Computed values

N6 Sr1(021) surface (Fddd) | r2SCAN | surface energy σ: 0.32 J/m^2
Ce4 Ge5 Si2 (P2/m) | r2SCAN | shear modulus G: 47 GPa | E-modulus: 117 GPa
Cs3 In2 Sb2 (Immm) | r²SCAN+rVV10 | mass per unit volume: 4.65 g/cm^3 | energy above the lowest-energy combination of other phases: 38 meV/atom | cohesive energy Ec: 2.41 eV per atom | DOS at the Fermi level: 0.41 per eV per atom
As2 Ba2 Zn1 (Ibam) | r²SCAN+rVV10 | maximum directional lattice thermal conductivity at 300 K from the Boltzmann transport equation with r2SCAN: 2.02 W/(m·K)
CaPdIn (P-62m) | r2SCAN | volume: 22.5 Å³ per atom
Al2 Ca3 O6 (I4/mmm) | Boltzmann equation in r²SCAN | r2SCAN BTE coherent share of κ_lat at 300 K: 10.89 % | ratio of largest to smallest principal lattice thermal conductivity at 300 K from the phonon Boltzmann equation at the r²SCAN level: 1.81 | smallest principal value of the lattice thermal conductivity tensor at 300 K from the Boltzmann transport equation with r²SCAN: 4.68 W/(m·K) | mean relative phonon linewidth at 300 K (r2SCAN): 2.6 % | κl,avg at T = 300 K (r²SCAN): 7.22 W/(m·K)
In3Al5O12 (Ia-3d) | r2SCAN | volume: 10.4 Å³ per atom
Ba1 Pd2 S4 (P2_1/m) | ensemble Monte Carlo (on r²SCAN's valleys corrected by HSE06) | electron velocity roll-off from the peak field Ep to 2E_p: 18 % | maximum of the electron velocity–field curve: 0.58 10⁷ cm/s | electric field to reach 90% of the maximum electron drift velocity: 93 kV/cm | Monte Carlo electron mobility along the field: 72 cm²/Vs | average electron energy at 20 kV/cm: 0.044 eV | average electron velocity over the first 50 nm at 20 kV/cm: 0.13 10⁷ cm/s
Er7 Fe1 I12 (R-3) | r2SCAN (remark: 4f moments left out; the magnetic order is undecided) | total magnetic moment per atom: 0.00 μB per atom
Ca3 O7 Sn2(100) surface (Cmc2_1) | r2SCAN | IP: 4.89 eV
Cd1 O4 Sr3 (Pm-3m), gap: own, wavelength: 589, thickness: 500 | r2SCAN | calculated absorption onset offset E_onset − Eg: 0.46 eV | calculated EP at the smallest direct gap: 0.48 eV | n(589 nm): 2.16 | 589 nm birefringence: 0.000
Be1 Ca1 O5 Y2 (Pna2_1) | PBE0 | total magnetic moment per atom: 0.00 μB per atom
Hf1 N5 Zr5(101) surface (C2/m) | r2SCAN | surface energy σ: 1.65 J/m^2
PrZnSn (P63/mmc) | r2SCAN | mass per unit volume: 7.12 g/cm^3 | energy above the lowest-energy combination of other phases: -84 meV/atom | DOS at the Fermi level: 0.19 per eV per atom
Ba1 O3 Zn2 (Cmc2_1) | vdW-DF3-opt2 | mass per unit volume: 5.83 g/cm^3 | energy above the lowest-energy combination of other phases: 5 meV/atom
Rh1 Sb1 Se1 (P2_13) | r²SCAN+rVV10 | bulk modulus: 128 GPa
Sb16 Se3 (R-3m) | r²SCAN+rVV10 | mass per unit volume: 6.42 g/cm^3 | energy above the lowest-energy combination of other phases: 13 meV/atom | cohesive energy Ec: 2.84 eV per atom | DOS at the Fermi level: 0.10 per eV per atom
F2 Mn1 Ni1 O2(120) surface (P2/c) | r²SCAN+U | surface energy σ: 0.89 J/m^2
Li3La2Ni2 (Cmmm) | anisotropic Eliashberg theory in PBEsol | anisotropic Eliashberg Tc: 2.0 K
cubic antiperovskite Sr3SnO | r2SCAN | heat of formation: -1.70 eV per atom
Ca1 Ge1 Se2(010) surface (Pm) | r2SCAN | surface energy σ: 0.46 J/m^2
Cr2 Se3(2-1-12) surface (P-31c) | r2SCAN | work function: 5.28 eV
MgCdSi2P4 (I-4) | strained cells' stresses (r²SCAN) | longitudinal elastic constant supplied to AMSET: 135 GPa
Ca2 Ga1 (C2/m) | optB86b-vdW | total magnetic moment per atom: 0.00 μB per atom
Cd1 Cu2 Se1 Sn1 Te3 (Cm) | Meep, on r²SCAN+rVV10 with the gap of HSE06 | WGP ER (λ = 365 nm): 18.4 dB | transmittance of the wire-grid polariser at a wavelength of 365 nm: 71 %
orthorhombic AgInS2(110) surface | r²SCAN+rVV10 | surface energy σ: 0.56 J/m^2
O5 Pb3 Ti1 (Pmmn) | r²SCAN with the gap of HSE06, with independent particles | largest principal static electronic refractive index n(0): 2.36 | WDD single-effective-oscillator energy Eo: 6.4 eV
EuGe2-type CaSi2 (P-3m1) | r2SCAN | shear modulus G: 39 GPa | E-modulus: 97 GPa
Ga2SiTe (I-42d), (102) surface | r²SCAN+rVV10 | surface energy σ: 0.85 J/m^2
zinc-blende BePo(110) surface | r2SCAN | IP: 4.91 eV
Ba1 Cu1 Te3 Y1 (Cmcm) | a photodiode's simulation (drift-diffusion, with HSE06's gap and AMSET on r²SCAN's bands) | photodiode 3 dB bandwidth: 1.56 GHz | η × f_3dB: 1.56 GHz | saturation photocurrent density: 87.1 A/cm² | quantum efficiency at a wavelength of 355 nm: 100 %
Fe7 Rh1(411) surface (Im-3m) | r2SCAN | surface energy σ: 2.56 J/m^2